At the r2SCAN level, TlLa4AlTiTa4O20 (P21) shows a calculated electronic band gap of 2.35 eV.